Relaxed structures from a DFT study of interstitial C near the interface of SiO2 on the polar faces of 4H-SiC (model 3)

They can include metastable forms and reference structures, such as a clean host or a free molecule. Learned potentials proposed many of the starting structures, and made any amorphous part.

A periodic cell (C92H8O62Si119, charge -1, net moment 1 μB), relaxed in r2SCAN:
281
Lattice="11.0972 0 0 -0.4268 11.089 0 -0.2774 0.1456 26.3739" pbc="T T T"
C 4.12 4.504 0.593
C 3.269 7.492 0.574
C 0.034 0.06 0.735
C 8.027 0.797 0.661
C 5.025 1.534 0.685
C 1.955 2.192 0.737
C 10.126 3.02 0.714
C 7.131 3.773 0.664
C 1.151 5.228 0.729
C 6.308 6.717 0.744
C 5.504 9.653 0.662
C 9.294 5.975 0.777
C 0.329 8.181 0.775
C 8.505 8.991 0.806
C 2.412 10.418 0.828
Si 3.712 2.76 1.223
Si 9.768 1.271 1.264
Si 6.733 2.036 1.3
Si 0.722 3.505 1.323
Si 8.845 4.25 1.309
Si 5.846 4.99 1.293
Si 2.862 5.747 1.254
Si 8.025 7.211 1.33
Si 5.008 7.949 1.288
Si 4.186 10.893 1.271
Si -0.108 6.464 1.354
Si 2.025 8.665 1.361
Si 10.225 9.453 1.394
Si 7.169 10.192 1.358
Si 1.622 0.552 1.607
C 9.727 1.283 3.186
C 6.724 2.029 3.186
C 3.72 2.768 3.15
C 0.744 3.505 3.214
C 8.852 4.243 3.201
C 5.856 4.987 3.18
C 2.882 5.737 3.164
C -0.1 6.466 3.235
C 8.014 7.223 3.214
C 5.007 7.948 3.183
C 2.037 8.672 3.246
C 7.162 10.17 3.227
C 4.167 10.895 3.184
C 10.174 9.432 3.268
C 1.612 0.55 3.395
Si 6.299 0.306 3.84
Si 8.437 2.516 3.828
Si 5.435 3.263 3.811
Si 2.456 4.007 3.819
Si 7.574 5.482 3.828
Si 4.582 6.222 3.822
Si 6.721 8.439 3.839
Si 3.343 1.055 3.875
Si 0.309 1.8 3.897
Si 10.563 4.742 3.851
Si 1.608 6.95 3.861
Si 9.724 7.702 3.867
Si 3.741 9.176 3.851
Si 0.765 9.892 3.933
Si 8.877 10.66 3.863
C 6.301 0.302 5.73
C 8.436 2.518 5.724
C 5.442 3.262 5.708
C 2.462 4.005 5.721
C 10.571 4.744 5.742
C 7.577 5.481 5.721
C 4.587 6.223 5.716
C 1.61 6.956 5.75
C 6.722 8.434 5.729
C 3.74 9.181 5.743
C 3.33 1.051 5.757
C 0.32 1.793 5.773
C 9.719 7.7 5.753
C 0.761 9.907 5.802
C 8.869 10.654 5.751
Si 6.723 2.03 6.349
Si 5.867 4.989 6.346
Si 1.613 0.559 6.396
Si 9.712 1.291 6.381
Si 3.743 2.778 6.366
Si 0.756 3.519 6.38
Si 8.862 4.249 6.355
Si 2.887 5.727 6.368
Si -0.097 6.47 6.383
Si 8.008 7.206 6.362
Si 5.014 7.943 6.364
Si 2.041 8.676 6.402
Si 10.143 9.419 6.402
Si 7.157 10.156 6.366
Si 4.173 10.902 6.38
C 6.722 2.027 8.227
C 3.737 2.775 8.243
C 8.869 4.252 8.231
C 5.865 4.989 8.228
C 8.016 7.208 8.24
C 5.01 7.941 8.246
C 7.158 10.149 8.248
C 1.611 0.559 8.281
C 9.717 1.286 8.253
C 0.761 3.517 8.263
C 2.883 5.73 8.252
C -0.092 6.479 8.268
C 2.037 8.681 8.285
C 10.147 9.422 8.283
C 4.166 10.902 8.258
Si 7.158 3.757 8.849
Si 10.996 0.059 8.917
Si 8.006 0.792 8.87
Si 5.012 1.546 8.886
Si 2.042 2.288 8.916
Si 10.144 3.012 8.881
Si 4.152 4.494 8.885
Si 1.18 5.243 8.907
Si 9.297 5.98 8.886
Si 6.309 6.72 8.863
Si 3.307 7.444 8.916
Si 0.331 8.2 8.938
Si 8.445 8.923 8.914
Si 5.447 9.665 8.882
Si 2.462 10.407 8.914
C 8.001 0.784 10.739
C 7.158 3.762 10.71
C 6.315 6.728 10.728
C -0.099 0.06 10.809
C 5.007 1.547 10.772
C 2.046 2.293 10.815
C 10.141 3.002 10.756
C 4.139 4.496 10.765
C 1.171 5.246 10.797
C 9.312 5.983 10.767
C 3.298 7.439 10.819
C 8.457 8.915 10.817
C 5.445 9.66 10.76
C 2.463 10.41 10.804
C 0.339 8.213 10.85
Si 6.73 2.041 11.349
Si 5.866 5.002 11.305
Si 1.614 0.563 11.43
Si 9.687 1.282 11.406
Si 0.736 3.521 11.409
Si 8.867 4.253 11.362
Si 8.02 7.169 11.435
Si 5.023 7.929 11.384
Si 7.157 10.149 11.387
Si 4.179 10.9 11.4
Si 3.762 2.791 11.479
Si 2.866 5.707 11.467
Si -0.091 6.482 11.456
Si 2.051 8.7 11.491
Si 10.154 9.441 11.503
C 5.817 5.041 13.094
C 6.743 2.02 13.173
C 8.887 4.251 13.191
C 5.02 7.909 13.249
C 1.625 0.59 13.31
C 9.667 1.258 13.286
C 0.709 3.526 13.284
C 8.021 7.127 13.335
C 7.142 10.121 13.254
C 4.194 10.895 13.279
C 3.795 2.801 13.434
C 2.842 5.691 13.413
C -0.069 6.499 13.359
C 2.082 8.725 13.431
C 10.165 9.457 13.462
Si 6.327 0.343 13.796
Si 0.257 1.791 13.814
Si 4.603 6.171 13.843
Si 6.741 8.361 13.826
Si 3.374 1.048 13.909
Si 8.396 2.557 13.91
Si 5.682 3.388 13.927
Si 10.51 4.774 13.881
Si 7.471 5.276 13.923
Si 2.391 3.922 14.027
Si 1.632 6.997 14.029
Si 9.702 7.684 13.992
Si 3.856 9.174 13.968
Si 8.792 10.655 13.973
Si 0.812 9.999 14.058
C 6.942 3.996 15.206
O 6.404 0.458 15.425
O 0.1 1.86 15.429
O 3.422 0.864 15.537
O 10.313 4.925 15.52
O 4.721 6.032 15.463
H 9.69 7.659 15.476
O 6.697 8.246 15.45
C 7.96 3.088 15.613
O 4.215 9.13 15.606
O 8.467 10.668 15.61
O 2.049 3.645 15.668
O 1.719 7.161 15.678
O 1.022 10.248 15.709
Si 1.008 2.651 16.499
H 8.559 3.173 16.509
Si 5.549 8.719 16.488
Si 7.118 11.05 16.453
Si 2.401 0.181 16.585
Si 10.532 4.899 17.109
Si 4.694 6.041 17.061
Si 1.855 6.753 17.238
O 1.696 1.454 17.331
O 6.324 9.892 17.297
O 7.947 1.067 17.537
O -0.011 3.424 17.494
O 3.168 5.887 17.531
O 5.225 7.513 17.516
O 0.606 5.857 17.604
O 5.473 4.85 17.796
O 2.729 10.551 17.812
O 9.326 5.5 18.024
O 1.818 7.893 18.395
Si 7.592 1.628 18.974
O 7.025 3.139 18.978
Si 5.729 4.084 19.179
Si 9.634 6.274 19.438
O 10.509 7.659 19.436
Si 2.588 10.535 19.422
O 6.514 0.666 19.729
O 4.478 3.163 19.651
Si 0.914 8.232 19.704
O 8.979 1.617 19.816
O 1.162 9.842 19.844
O 3.836 9.614 19.924
O 8.19 6.691 20.016
O 3.074 0.934 20.078
O 6.016 5.192 20.328
O 10.415 5.173 20.364
O 5.88 7.859 20.511
Si 3.855 2.174 20.777
Si 6.779 6.542 20.773
Si 4.78 8.925 21.04
O 1.367 7.626 21.155
Si 6.271 0.59 21.337
Si 9.035 1.703 21.415
O 5.018 1.534 21.713
O 2.919 3.042 21.766
Si 10.349 4.498 21.826
O 5.576 10.143 21.78
O 9.388 3.203 21.86
O 10.128 0.682 22.017
O 7.598 1.223 22.022
O 3.82 8.115 22.049
O 2.783 5.693 22.091
Si 2.466 7.273 22.287
O 0.686 4.129 22.448
O 7.108 6.38 22.361
Si 2.289 4.248 22.625
O 9.656 5.579 22.789
O 8.731 9.648 23.249
Si 8.255 6.004 23.422
Si 9.499 11.065 23.446
O 2.011 7.599 23.85
O -0.127 11.013 24.11
O 2.701 4.193 24.209
O 8.657 7.288 24.301
Si 8.05 8.75 24.412
O 9.034 0.838 24.473
O 7.77 4.918 24.49
O 6.444 8.626 24.511
O 5.278 4.14 24.598
O 7.142 2.438 24.656
O 4.076 6.413 24.746
O 3.954 9.121 24.675
O 5.958 11.112 24.657
Si 3.164 7.738 25.038
Si 3.915 4.83 25.1
Si 7.591 1 25.186
Si 6.757 3.886 25.187
Si 5.379 9.684 25.182
Si 0.821 0.396 25.555
O 1.36 1.972 25.689
O 8.535 9.447 25.78
O 1.746 10.554 25.776
H 4.756 1.662 25.96
H 9.882 3.189 25.989
H 0.821 5.368 26.004
H 6.049 6.86 26.023
H 9.052 6.134 26.062
H 0.052 8.339 26.052

A periodic cell (C92H8O62Si119, charge -2), relaxed in r2SCAN:
281
Lattice="11.0972 0 0 -0.4268 11.089 0 -0.2774 0.1456 26.3739" pbc="T T T"
C 4.109 4.502 0.59
C 3.259 7.488 0.573
C 0.023 0.057 0.736
C 8.015 0.793 0.661
C 5.012 1.53 0.688
C 1.945 2.192 0.734
C 10.115 3.017 0.716
C 7.117 3.77 0.666
C 1.139 5.228 0.726
C 6.296 6.714 0.748
C 5.495 9.648 0.663
C 9.282 5.971 0.783
C 0.319 8.178 0.779
C 8.495 8.989 0.811
C 2.402 10.415 0.824
Si 3.699 2.76 1.224
Si 9.757 1.27 1.268
Si 6.722 2.032 1.307
Si 0.714 3.505 1.326
Si 8.834 4.245 1.316
Si 5.833 4.988 1.299
Si 2.851 5.743 1.255
Si 8.013 7.209 1.334
Si 4.997 7.947 1.296
Si 4.175 10.886 1.272
Si -0.118 6.46 1.36
Si 2.019 8.662 1.365
Si 10.216 9.451 1.4
Si 7.158 10.19 1.363
Si 1.613 0.552 1.607
C 3.716 2.769 3.15
C 9.724 1.282 3.189
C 6.72 2.028 3.189
C 0.739 3.505 3.217
C 8.845 4.242 3.205
C 5.851 4.985 3.185
C 2.878 5.737 3.166
C -0.104 6.463 3.24
C 8.01 7.221 3.218
C 5.005 7.946 3.19
C 2.032 8.67 3.247
C 7.156 10.169 3.232
C 4.161 10.893 3.184
C 10.168 9.43 3.272
C 1.61 0.55 3.395
Si 6.293 0.31 3.837
Si 8.434 2.516 3.826
Si 5.434 3.26 3.812
Si 2.455 4.007 3.814
Si 10.558 4.74 3.85
Si 7.571 5.48 3.83
Si 4.581 6.222 3.823
Si 6.72 8.437 3.84
Si 3.739 9.175 3.845
Si 3.348 1.058 3.874
Si 0.308 1.801 3.895
Si 1.607 6.949 3.861
Si 9.721 7.699 3.87
Si 0.766 9.892 3.929
Si 8.874 10.66 3.861
C 6.313 0.308 5.729
C 8.448 2.523 5.727
C 5.456 3.269 5.712
C 2.474 4.01 5.723
C 10.582 4.748 5.746
C 7.591 5.485 5.726
C 4.601 6.225 5.722
C 6.736 8.438 5.735
C 3.754 9.183 5.744
C 3.343 1.058 5.76
C 0.333 1.798 5.776
C 1.624 6.957 5.756
C 9.731 7.703 5.761
C 0.776 9.91 5.801
C 8.883 10.66 5.753
Si 6.733 2.036 6.348
Si 5.879 4.992 6.347
Si 1.625 0.562 6.392
Si 9.723 1.298 6.379
Si 3.754 2.786 6.367
Si 0.766 3.524 6.38
Si 8.872 4.252 6.355
Si 2.901 5.728 6.373
Si -0.086 6.471 6.384
Si 8.018 7.207 6.365
Si 5.026 7.944 6.365
Si 2.054 8.678 6.399
Si 10.157 9.425 6.395
Si 7.166 10.162 6.356
Si 4.184 10.905 6.374
C 6.721 2.031 8.233
C 8.868 4.254 8.239
C 5.868 4.989 8.238
C 7.158 10.154 8.239
C 1.613 0.56 8.283
C 9.72 1.293 8.256
C 3.736 2.783 8.254
C 0.758 3.522 8.271
C 2.891 5.727 8.268
C -0.088 6.479 8.277
C 8.016 7.208 8.253
C 5.014 7.937 8.256
C 2.04 8.68 8.289
C 10.154 9.429 8.279
C 4.168 10.898 8.256
Si 10.996 0.066 8.914
Si 8.007 0.794 8.857
Si 5.005 1.542 8.876
Si 2.037 2.288 8.912
Si 10.14 3.018 8.887
Si 7.155 3.762 8.857
Si 4.164 4.497 8.906
Si 1.186 5.243 8.912
Si 9.301 5.976 8.887
Si 6.305 6.71 8.876
Si 3.309 7.443 8.919
Si 0.332 8.203 8.934
Si 8.449 8.935 8.89
Si 5.448 9.663 8.875
Si 2.461 10.408 8.909
C 7.995 0.782 10.724
C 7.153 3.761 10.728
C -0.113 0.07 10.814
C 4.989 1.535 10.757
C 2.028 2.29 10.809
C 10.13 3.012 10.775
C 4.155 4.497 10.811
C 1.173 5.244 10.811
C 9.308 5.976 10.777
C 6.308 6.706 10.759
C 3.293 7.434 10.83
C 8.46 8.935 10.78
C 5.44 9.651 10.759
C 2.45 10.406 10.805
C 0.332 8.211 10.853
Si 6.72 2.032 11.318
Si 1.601 0.564 11.424
Si 9.668 1.296 11.413
Si 0.732 3.52 11.412
Si 8.853 4.247 11.387
Si 5.886 4.975 11.389
Si 8.028 7.206 11.377
Si 5.018 7.921 11.388
Si 7.157 10.153 11.36
Si 4.168 10.892 11.386
Si 3.745 2.779 11.461
Si 2.868 5.704 11.483
Si -0.091 6.48 11.458
Si 2.045 8.697 11.491
Si 10.149 9.45 11.485
C 6.723 2.012 13.127
C 8.049 7.22 13.235
C 7.15 10.136 13.228
C 1.613 0.59 13.311
C 9.645 1.29 13.312
C 0.703 3.53 13.291
C 8.859 4.275 13.256
C 5.903 4.979 13.251
C 5.028 7.889 13.259
C 4.191 10.884 13.268
C 3.758 2.779 13.406
C 2.866 5.685 13.442
C -0.065 6.498 13.372
C 2.082 8.721 13.437
C 10.169 9.478 13.45
Si 6.326 0.332 13.778
Si 0.25 1.797 13.822
Si 6.745 8.392 13.796
Si 3.36 1.025 13.9
Si 8.344 2.571 13.885
Si 5.548 3.243 13.921
Si 10.518 4.776 13.911
Si 7.595 5.512 13.901
Si 4.633 6.151 13.896
Si 2.381 3.918 14.031
Si 1.641 6.994 14.042
Si 9.714 7.715 13.965
Si 3.857 9.164 13.965
Si 8.791 10.668 13.969
Si 0.81 10 14.054
O 6.408 0.361 15.405
O 0.098 1.865 15.439
H 7.641 5.664 15.36
H 9.642 7.663 15.447
O 6.708 8.268 15.425
O 3.422 0.851 15.528
O 10.349 4.88 15.547
O 4.763 6.002 15.514
C 7.633 3.013 15.56
C 6.389 3.253 15.588
O 4.219 9.125 15.605
O 8.485 10.666 15.608
O 2.059 3.633 15.675
O 1.724 7.15 15.695
O 1.017 10.244 15.709
Si 1.013 2.644 16.511
Si 5.564 8.733 16.477
Si 7.133 11.036 16.452
Si 2.404 0.17 16.58
Si 10.533 4.869 17.138
Si 4.701 6.065 17.108
O 1.704 1.441 17.331
Si 1.85 6.743 17.255
O 6.356 9.879 17.312
O 7.954 1.082 17.509
O 0.008 3.404 17.53
O 5.227 7.545 17.521
O 0.609 5.838 17.622
O 3.174 5.894 17.563
O 2.73 10.536 17.806
O 5.515 4.917 17.865
O 9.327 5.488 18.039
O 1.804 7.89 18.402
Si 7.606 1.633 18.953
O 7.044 3.144 19.003
Si 5.75 4.086 19.213
Si 9.628 6.271 19.449
O 10.498 7.661 19.442
Si 2.585 10.532 19.416
O 4.484 3.163 19.641
O 6.523 0.665 19.701
Si 0.903 8.233 19.713
O 8.992 1.597 19.798
O 1.155 9.845 19.84
O 3.83 9.609 19.919
O 8.179 6.681 20.018
O 3.071 0.936 20.06
O 6.03 5.161 20.395
O 10.416 5.18 20.376
O 5.863 7.836 20.503
Si 3.855 2.172 20.764
Si 6.778 6.535 20.797
Si 4.776 8.915 21.033
O 1.358 7.631 21.161
Si 6.275 0.583 21.309
Si 9.039 1.689 21.4
O 5.017 1.519 21.69
O 2.922 3.043 21.752
O 9.393 3.191 21.841
Si 10.347 4.489 21.832
O 5.587 10.134 21.75
O 10.121 0.664 22.011
O 7.595 1.222 21.997
O 3.812 8.114 22.042
O 2.77 5.692 22.079
Si 2.46 7.272 22.294
O 0.686 4.116 22.442
O 7.118 6.412 22.379
Si 2.289 4.244 22.623
O 9.649 5.56 22.8
O 8.721 9.638 23.247
Si 8.256 6.004 23.443
Si 9.486 11.056 23.449
O 2.004 7.599 23.849
O -0.142 11.008 24.111
O 2.7 4.188 24.201
O 8.668 7.288 24.313
Si 8.044 8.746 24.422
O 9.012 0.837 24.458
O 7.754 4.913 24.491
O 6.439 8.617 24.512
O 5.268 4.136 24.589
O 5.949 11.104 24.649
O 7.128 2.434 24.653
O 4.064 6.407 24.734
O 3.951 9.112 24.666
Si 3.158 7.734 25.049
Si 3.909 4.827 25.107
Si 7.575 0.996 25.191
Si 6.742 3.88 25.197
Si 5.373 9.676 25.19
Si 0.806 0.391 25.561
O 1.341 1.968 25.681
O 8.526 9.451 25.782
O 1.731 10.548 25.77
H 4.742 1.659 25.962
H 9.871 3.186 25.991
H 0.802 5.369 26.002
H 6.038 6.857 26.027
H 9.044 6.13 26.069
H 0.038 8.336 26.055

A periodic cell (C92H8O62Si119, charge -2), relaxed in r2SCAN:
281
Lattice="11.0972 0 0 -0.4268 11.089 0 -0.2774 0.1456 26.3739" pbc="T T T"
C 4.114 4.505 0.591
C 3.264 7.493 0.57
C 0.029 0.061 0.733
C 8.021 0.798 0.662
C 5.02 1.535 0.683
C 1.95 2.193 0.735
C 10.12 3.021 0.712
C 7.125 3.774 0.663
C 1.145 5.229 0.726
C 6.303 6.718 0.742
C 5.499 9.654 0.66
C 9.289 5.976 0.775
C 0.324 8.182 0.773
C 8.5 8.993 0.806
C 2.408 10.419 0.825
Si 3.707 2.761 1.224
Si 9.763 1.273 1.265
Si 6.727 2.037 1.302
Si 0.717 3.507 1.324
Si 8.84 4.252 1.311
Si 5.841 4.992 1.295
Si 2.856 5.748 1.254
Si 8.02 7.212 1.331
Si 5.002 7.95 1.288
Si 4.181 10.894 1.273
Si -0.113 6.465 1.354
Si 2.021 8.666 1.361
Si 10.22 9.454 1.395
Si 7.163 10.194 1.36
Si 1.618 0.553 1.607
C 3.716 2.769 3.147
C 9.723 1.285 3.184
C 6.72 2.031 3.185
C 0.741 3.507 3.212
C 8.848 4.245 3.199
C 5.853 4.989 3.179
C 2.878 5.739 3.161
C -0.103 6.468 3.232
C 8.009 7.225 3.212
C 5.003 7.949 3.181
C 2.034 8.674 3.243
C 7.158 10.172 3.226
C 4.163 10.897 3.182
C 10.17 9.434 3.266
C 1.608 0.552 3.393
Si 6.295 0.308 3.84
Si 8.433 2.518 3.829
Si 5.431 3.265 3.813
Si 2.454 4.009 3.82
Si 7.57 5.483 3.829
Si 4.579 6.223 3.823
Si 6.718 8.441 3.841
Si 3.339 1.057 3.875
Si 0.305 1.801 3.897
Si 10.559 4.744 3.851
Si 1.605 6.952 3.86
Si 9.72 7.704 3.868
Si 3.738 9.178 3.851
Si 0.762 9.894 3.933
Si 8.873 10.661 3.864
C 6.3 0.305 5.727
C 8.435 2.52 5.721
C 5.442 3.265 5.705
C 2.461 4.007 5.718
C 10.569 4.747 5.737
C 7.576 5.484 5.718
C 4.586 6.225 5.714
C 1.61 6.959 5.746
C 6.721 8.438 5.728
C 3.739 9.184 5.74
C 8.868 10.657 5.749
C 3.33 1.054 5.754
C 0.318 1.795 5.77
C 9.718 7.702 5.751
C 0.76 9.908 5.798
Si 5.866 4.991 6.35
Si 1.612 0.56 6.397
Si 9.71 1.294 6.383
Si 6.722 2.032 6.351
Si 3.743 2.781 6.369
Si 0.755 3.522 6.381
Si 8.86 4.251 6.356
Si 2.887 5.729 6.371
Si -0.097 6.472 6.383
Si 8.006 7.208 6.365
Si 5.013 7.945 6.367
Si 2.041 8.678 6.403
Si 10.142 9.422 6.403
Si 7.155 10.16 6.369
Si 4.172 10.905 6.382
C 6.72 2.029 8.224
C 3.736 2.778 8.243
C 8.866 4.255 8.228
C 5.863 4.991 8.226
C 8.012 7.212 8.237
C 5.009 7.942 8.245
C 7.156 10.154 8.246
C 1.61 0.56 8.276
C 9.714 1.289 8.251
C 0.758 3.52 8.257
C 2.883 5.731 8.251
C -0.092 6.481 8.262
C 2.037 8.683 8.282
C 10.146 9.425 8.279
C 4.166 10.904 8.256
Si 10.994 0.062 8.918
Si 8.002 0.797 8.877
Si 5.012 1.548 8.893
Si 2.038 2.289 8.916
Si 10.141 3.015 8.883
Si 7.154 3.758 8.856
Si 4.152 4.495 8.893
Si 1.179 5.244 8.907
Si 9.296 5.984 8.884
Si 6.306 6.719 8.869
Si 3.306 7.445 8.919
Si 0.33 8.203 8.937
Si 8.443 8.928 8.915
Si 5.446 9.667 8.885
Si 2.462 10.41 8.915
C 7.995 0.79 10.743
C 7.156 3.761 10.711
C 6.313 6.725 10.731
C -0.102 0.064 10.803
C 5.006 1.548 10.773
C 2.038 2.294 10.802
C 10.136 3.007 10.752
C 4.141 4.497 10.768
C 1.171 5.247 10.793
C 9.313 5.991 10.754
C 3.297 7.44 10.819
C 0.339 8.217 10.845
C 8.455 8.922 10.809
C 5.444 9.661 10.758
C 2.463 10.411 10.801
Si 5.873 4.993 11.332
Si 1.611 0.566 11.425
Si 9.682 1.288 11.413
Si 6.725 2.049 11.376
Si 0.732 3.52 11.408
Si 8.861 4.264 11.363
Si 8.021 7.172 11.434
Si 5.024 7.928 11.386
Si 7.156 10.155 11.389
Si 4.179 10.904 11.403
Si 3.758 2.788 11.485
Si 2.868 5.704 11.469
Si -0.093 6.485 11.45
Si 2.051 8.701 11.491
Si 10.151 9.446 11.5
C 5.834 5.029 13.12
C 6.751 2.027 13.194
C 8.894 4.268 13.174
C 5.024 7.907 13.248
C 1.624 0.585 13.301
C 9.669 1.265 13.285
C 0.709 3.525 13.282
C -0.065 6.503 13.346
C 8.03 7.142 13.319
C 7.141 10.125 13.254
C 4.196 10.893 13.279
C 3.778 2.791 13.407
C 2.849 5.687 13.414
C 2.084 8.722 13.431
C 10.167 9.462 13.455
Si 6.33 0.353 13.802
Si 0.255 1.788 13.807
Si 4.615 6.162 13.844
Si 6.748 8.362 13.82
Si 3.371 1.051 13.893
Si 10.509 4.775 13.873
Si 7.493 5.281 13.93
Si 8.407 2.591 13.959
Si 5.695 3.389 14.001
Si 2.396 3.912 14.016
Si 1.631 6.99 14.023
Si 9.705 7.689 13.979
Si 3.86 9.173 13.966
Si 8.792 10.666 13.966
Si 0.812 10 14.05
C 7.064 3.963 15.22
O 6.38 0.421 15.437
O 0.134 1.83 15.426
O 6.697 8.239 15.445
O 3.418 0.867 15.525
O 10.372 4.974 15.511
O 4.722 6.051 15.468
H 9.694 7.664 15.463
C 8.057 3.054 15.646
O 4.21 9.118 15.608
O 8.468 10.66 15.606
O 2.059 3.642 15.664
O 1.703 7.142 15.68
O 1.025 10.245 15.706
Si 7.12 11.043 16.447
Si 1.021 2.646 16.489
Si 5.551 8.712 16.484
Si 2.404 0.183 16.574
H 8.559 3.013 16.6
Si 10.531 4.888 17.097
Si 4.693 6.044 17.059
Si 1.845 6.736 17.236
O 1.709 1.455 17.338
O 6.33 9.876 17.299
O -0.008 3.414 17.48
O 3.168 5.885 17.537
O 5.227 7.511 17.524
O 7.971 1.004 17.578
O 0.605 5.84 17.636
O 5.468 4.846 17.794
O 2.731 10.55 17.806
O 9.326 5.489 18.022
O 1.814 7.888 18.387
Si 7.589 1.614 18.979
O 7.015 3.122 18.97
Si 5.729 4.076 19.169
Si 9.638 6.265 19.428
O 10.508 7.653 19.441
Si 2.59 10.53 19.411
O 6.508 0.663 19.748
O 4.478 3.161 19.66
Si 0.914 8.226 19.696
O 8.969 1.631 19.836
O 1.165 9.836 19.842
O 3.836 9.608 19.923
O 8.195 6.686 20.014
O 3.078 0.925 20.082
O 6.023 5.184 20.322
O 10.408 5.166 20.37
O 5.884 7.855 20.514
Si 3.853 2.168 20.778
Si 6.783 6.535 20.765
Si 4.781 8.919 21.037
O 1.369 7.622 21.15
Si 6.263 0.587 21.35
Si 9.022 1.71 21.432
O 5.01 1.53 21.728
O 2.912 3.034 21.767
Si 10.343 4.498 21.833
O 5.568 10.137 21.788
O 9.374 3.209 21.887
O 10.122 0.69 22.026
O 7.589 1.219 22.041
O 3.822 8.104 22.045
O 2.778 5.686 22.09
Si 2.465 7.268 22.283
O 7.11 6.37 22.354
O 0.681 4.122 22.452
Si 2.284 4.241 22.625
O 9.663 5.584 22.8
O 8.724 9.651 23.248
Si 8.254 6.003 23.421
Si 9.492 11.066 23.45
O 2.009 7.598 23.845
O -0.134 11.009 24.113
O 2.699 4.189 24.208
O 8.648 7.291 24.298
Si 8.041 8.752 24.412
O 9.029 0.838 24.479
O 7.766 4.918 24.489
O 6.436 8.628 24.508
O 5.275 4.142 24.596
O 7.139 2.439 24.655
O 4.071 6.412 24.741
O 3.949 9.121 24.671
O 5.952 11.114 24.656
Si 3.16 7.738 25.038
Si 3.911 4.83 25.102
Si 7.584 1.001 25.189
Si 6.753 3.887 25.189
Si 5.372 9.685 25.183
Si 0.814 0.396 25.558
O 1.352 1.972 25.685
O 8.528 9.448 25.778
O 1.741 10.556 25.772
H 4.75 1.664 25.958
H 9.877 3.19 25.988
H 0.814 5.368 26.001
H 6.044 6.861 26.021
H 0.045 8.341 26.049
H 9.047 6.135 26.06
